GGA-PBEsol gives Cr$_{5}$Pb (Cmmm) (constrained to the V$_{5}$Pb lattice) (remark: doubtful; without LO-TO splitting) a highest phonon wavenumber at q = 0 (without LO–TO splitting) of 281 cm^-1.
GGA-PBEsol gives Cu$_{2}$Al (C2/m) (constrained to the Ag$_{2}$Al lattice) (remark: without LO-TO splitting) a highest phonon wavenumber at q = 0 (without LO–TO splitting) of 167 cm^-1.
LDA predicts that PoGa2Se4 (I4/m) has a lowest ω$_{opt}$(Γ) (< 0 if imaginary) of 77.35 cm^-1.
r²SCAN predicts that BeCdSn2Sb4 (I-4) has a computed energy band gap of 0.24 eV.
PET-OMAD-S (machine-learned potential) gives Al$_{5}$Bi$_{2}$As$_{2}$Sb (R3m) (remark: without LO-TO splitting) a highest phonon wavenumber at q = 0 (without LO–TO splitting) of 342 cm^-1.
PET-OMat-S (machine-learned potential) gives CdHgZnTe3 (Pmm2) an atomic volume of 34.1 Å³ per atom.
PET-OMAD-S (machine-learned potential) predicts that Au$_{5}$Ag (Cmmm) (+0.5% strain applied along the [010] axis) has a lowest ω$_{opt}$(Γ) (< 0 if imaginary) of 66.99 cm^-1.
PET-OMat-S (machine-learned potential) predicts that TiMnCoSn (F-43m) (+3% biaxial strain in the (001) plane) (remark: without LO-TO splitting) has a highest phonon wavenumber at q = 0 (without LO–TO splitting) of 246 cm^-1.
MACE-MPA-0+D3(BJ) (machine-learned potential) gives Zr$_{2}$TiS$_{3}$H$_{3}$Br$_{3}$ (Cm) a lowest ω$_{opt}$(Γ) (< 0 if imaginary) of 113.5 cm^-1.
GGA-PBEsol predicts that Br$_{3}$F (Cmc2$_{1}$) has a computed smallest valence-to-conduction band gap at the same k-point of 1.746 eV.
HSE predicts that BaCaZn (P4/mmm) has a computed energy band gap of 0.00 eV.
HSE03 gives Si$_{3}$CSn$_{2}$ (Imm2) a K$_{0}$ of 89 GPa.
rVV10 gives Hf$_{2}$ZrTiS$_{8}$ (Pm) an enthalpy of formation of -1.62 eV per atom.
HSE predicts that ScNbMoGa (P4mm) (+1% biaxial strain in the (110) plane, other dimensions held) (remark: without LO-TO splitting) has a highest phonon wavenumber at q = 0 (without LO–TO splitting) of 274 cm^-1.
HSE gives Ga3AlBAs5 (R3m) (remark: doubtful: it includes the strain energy of another functional's geometry) an enthalpy of formation of -0.28 eV per atom.
PET-OMat-S (machine-learned potential) predicts that L12-ordered CoPt$_{3}$ ((001) plane strained biaxially by +1.5%) (remark: without LO-TO splitting) has a highest phonon wavenumber at q = 0 (without LO–TO splitting) of 185 cm^-1.
r²SCAN+SOC gives MgCdInBi (Pmmm) (-2.4% strain applied along the [001] axis) an atomic volume of 25.4 Å³ per atom.
r²SCAN predicts that CsAgI2 (P4/nmm) (remark: without LO-TO splitting) has a highest phonon wavenumber at q = 0 (without LO–TO splitting) of 129 cm^-1.
SevenNet-l3i5 (machine-learned potential) gives BaIrSiO6 (P312) (-2% uniaxial strain along [11-20]) an atomic volume of 14.1 Å³ per atom.
r²SCAN gives Ca$_{2}$Al$_{7}$GaO$_{14}$ (P1) (remark: doubtful: the cell may not be fully relaxed) a static ε$_{r}$ of 9.0.
GGA-PBEsol predicts that L21 TaFe$_{2}$Al ((110) plane strained biaxially by +2.4%) has an atomic volume of 12.9 Å³ per atom.
HSE predicts that La$_{2}$In$_{2}$O$_{2}$Se$_{3}$S (Pmc2$_{1}$) has an atomic volume of 21.4 Å³ per atom.
HSE gives Ti3InN (Pm-3m) an atomic volume of 14.4 Å³ per atom.
SevenNet-0+D3(BJ) (machine-learned potential) gives SiSSe (C2/m) ((001) plane strained biaxially by -4.5%) a strain energy E$_{s}$ of 18.29 meV/atom and an average in-plane stress (tensile positive) of -2.852 GPa.
PET-OMat-S (machine-learned potential) predicts that Rb2LiBi (Cmcm) (-1% biaxial strain in the (001) plane) has a lowest ω$_{opt}$(Γ) (< 0 if imaginary) of 35.11 cm^-1.
r²SCANh predicts that TiPdSi (F-43m) has a computed smallest valence-to-conduction band gap at the same k-point of 2.210 eV.
GGA-PBEsol gives TiCo$_{2}$In (Fm-3m) a lowest ω$_{opt}$(Γ) (< 0 if imaginary) of 201.0 cm^-1.
r²SCAN predicts that Ta$_{2}$RuV$_{2}$N$_{5}$ (P3m1) has an electronic density of states near the Fermi level (within about 0.2 eV) of 0.356 states/eV per atom.
r²SCAN+SOC gives SnPb$_{3}$C$_{2}$Ge$_{2}$ (Pmm2) ((001) plane strained biaxially by +1.6%) an electronic density of states near the Fermi level (within about 0.2 eV) of 0.235 states/eV per atom, a strain energy E$_{s}$ of 3.426 meV/atom and an average in-plane stress (tensile positive) of 1.343 GPa.
r²SCAN predicts that Mg$_{2}$ScCu (P4mm) (remark: doubtful) has a ⟨v$_{F}$⟩ of 6.188 10⁵ m/s.
PET-MAD-S 1.6 (machine-learned potential) predicts that Nb$_{2}$Pt (I4/mcm) has a Hill shear modulus of 73.34 GPa, an E$_{VRH}$ of 198.1 GPa, a stiffness matrix element C11 of 322.3 GPa, a stiffness matrix element C12 of 159.3 GPa, a stiffness matrix element C13 of 154.1 GPa and a stiffness matrix element C33 of 415.1 GPa.
r²SCAN gives GaAlBAs$_{3}$ (P3m1) (10 GPa) a computed energy band gap of 0.83 eV.